DFT results

1. rhombohedral Cd2SeTe (R3m), substitutional P impurity at the Se site, on 1 of 7 sublattice sites: DFT (PBE) lattice parameter a 4.501 Å, cell length c 22.27 Å, mean dopant–neighbour distance over the 4 closest atoms 2.530 Å, ΔV_atom/V_atom -1.216 %
2. trigonal ZrTiBr2 (P3m1), two-dimensional crystal, number of layers: 2: PBE+D3(BJ) DOS near EF (about ±0.2 eV) 0.601 states/eV per atom